{"formula": "LaFeRuGe2", "sg": "I-4m2", "case": "neutral Ge vacancy, 25-atom cell", "xc": "HSEsol", "mean density of states in a window of roughly ±0.4 eV centred on E_F [states/eV per atom]": 0.419, "spin polarisation in the vicinity of the Fermi level [%]": 10.63, "net μ_spin per cell [μ_B]": 12.34, "maximum spin magnetic moment on a single atom [μ_B]": 3.118}
{"formula": "ZnPdSr", "sg": "Pnma", "xc": "PET-OMat-S (machine-learned potential)", "shear modulus (VRH average) [GPa]": 20.79, "VRH-averaged elastic modulus E [GPa]": 54.96, "VRH Poisson's ratio": 0.322, "longitudinal acoustic velocity (polycrystalline average) [km s⁻¹]": 3.553, "isotropic aggregate V_S [km s⁻¹]": 1.822, "elastic Debye temperature θ_D [K]": 213.9}
{"formula": "ZnBa₂NAs (010) surface", "sg": "P2₁/m", "case": "t_film = 6.2 Å", "xc": "DFT-PBEsol", "E_surf [J/m^2]": 0.88}
{"formula": "CrMoC₂", "sg": "P6₃/mmc", "case": "cobalt atom occupying a chromium lattice site (CoCr), dopant: Co, 12.5%", "xc": "DFT (LDA)", "mean density of states in a window of roughly ±0.4 eV centred on E_F [states/eV per atom]": 0.544}
{"formula": "TaW5", "sg": "C2/m", "xc": "r²SCAN+SOC", "remark": "doubtful: it includes the strain energy of another functional's geometry", "E_f [eV/atom]": -0.07}
{"formula": "AlB₄P₃As₂", "sg": "R3m", "case": "antimony atom occupying a phosphorus lattice site (SbP) (site 1 of 3), substitution level 1/12", "xc": "RS-DDH", "calculated max. energy gap near E_F [eV]": 1.077, "calculated energy of the lowest unoccupied state relative to the highest occupied state [eV]": 1.077}
{"formula": "CuScOS", "sg": "R3̄m", "xc": "BEEF-vdW", "remark": "doubtful: it includes the strain energy of another functional's geometry", "E_f [eV/atom]": -1.94}
{"formula": "WSi₂C₃ (100) surface", "sg": "I4̄m2", "case": "t_film = 6.2 Å", "xc": "DFT-r2SCAN", "work function [eV]": 5.09}
{"formula": "ZnCr₄V₅", "sg": "P4/mmm", "xc": "DFT-HSE06", "remark": "doubtful: it includes the strain energy of another functional's geometry", "E_f [eV/atom]": 0.34}
{"formula": "Al₆TiSc", "sg": "P4/mmm", "case": "neutral aluminum-on-scandium antisite defect (AlSc), 32-atom supercell", "xc": "DFT-r2SCAN", "mean radial displacement of the defect's first coordination shell (positive outward) [angstrom]": -0.044, "maximum host-atom displacement [angstrom]": 0.064}
{"formula": "MgGeF₄", "sg": "P1", "case": "nanosheet, 1L", "xc": "rVV10", "⟨d_NN⟩ [angstrom]": 1.914, "distance between the outermost atomic planes [angstrom]": 4.816, "cell length a [angstrom]": 4.825, "lattice parameter b [angstrom]": 5.665}
{"formula": "Y₄Se₃O₂", "sg": "C2/m", "case": "tellurium atom occupying a selenium lattice site (TeSe) (6-fold site), substitution level 1/9", "xc": "DFT-PBEsol", "ΔE_sub [eV]": 1.51}
{"formula": "Mg3SeTe2", "sg": "Cc", "case": "(010) surface, 13.3 Å film", "xc": "DFT-HSE06", "E_surf [J/m^2]": 0.40}
{"formula": "IrNiCu2Ag3", "sg": "Cm", "xc": "DFT-PBEsol", "mean density of states in a window of roughly ±0.4 eV centred on E_F [states/eV per atom]": 0.786, "ΔE_mix vs. Cm IrNiCu₅ and Cm IrNiAg₅ [meV/atom]": 60.65}
{"formula": "Zn₄CdS₃Se₂", "sg": "I4̄m2", "xc": "Stillinger-Weber (force field)", "elastic modulus C44 [GPa]": 28.54, "VRH Poisson's ratio": 0.334, "longitudinal acoustic velocity (polycrystalline average) [km s⁻¹]": 4.846, "isotropic aggregate V_S [km s⁻¹]": 2.420, "elastic Debye temperature θ_D [K]": 289.0}
{"formula": "Cu₂Pt₉Ta", "sg": "P4/mmm", "case": "molybdenum atom occupying a tantalum lattice site (MoTa), substitution level 1/4", "xc": "DFT-r2SCAN", "mean density of states in a window of roughly ±0.4 eV centred on E_F [states/eV per atom]": 0.842}